At the PET-OMat-S (machine-learned potential) level, AlIn2AsSb2 [P3m1, #156] (+2% biaxial strain in the (0001) plane) shows a lowest optical phonon at the zone centre (negative if imaginary) of 34.42 cm⁻¹.

At the DFT (PBEsol) level, Cd3SeTe2 [Imm2] (+1.5% biaxial strain in the (010) plane, other dimensions held) shows a mean electron effective mass of 0.05 m_e.

At the DFT-LDA level, Ge2SiC [P-6m2] (at 2 GPa) shows a theoretical band gap of 0.00 eV.

According to DFT (PBE), ordered Ga0.5Al0.5N [P3m1, #156] has a mean electron effective mass of 0.23 m_e.

At the DFT (PBEsol) level, ordered Ge0.5Sn0.5Ta2C2 [P3m1, #156] (+2.25% shear strain between [11-20] and [1-100]) shows a density of states within about 0.2 eV of the Fermi level of 0.309 states/eV per atom, an energy relative to the unstrained cell of 0.316 meV/atom and a shear stress of 0.220 GPa.

At the DFT (PBEsol) level, SnCuBi2 [Pm, #6] (remark: doubtful) shows a mean Fermi velocity of 8.610 10⁵ m/s.

At the DFT (PBE) level, a 2D slab of ordered InCl0.5Br0.5 (+3% biaxial strain in its plane) shows a mean electron effective mass of 0.37 m_e.

At the HSE06@PBE level, ZnSn5O6 [P4mm, #99] shows a theoretical band gap of 0.96 eV.

According to DFT-LDA, hcp Ag [P63/mmc] has a density of states within about 0.2 eV of the Fermi level of 0.280 states/eV per atom and a mean Fermi velocity of 13.40 10⁵ m/s.

At the PET-OMat-S (machine-learned potential) level, BiSnMn6 [P-6m2, #187] (-2% biaxial strain in the (11-20) plane) shows a volume of 13.5 Å³/atom.

At the rSCAN level, cubic SrTiO3 [Pm-3m] (+2% uniaxial strain along [110]) shows an energy relative to the unstrained cell of 4.070 meV/atom and a uniaxial stress, positive in tension of 5.873 GPa.

According to PET-OMat-S (machine-learned potential), LiGaSSe [P3m1] (remark: doubtful: it includes the strain energy of another functional's geometry) has a formation energy of -0.63 eV/atom.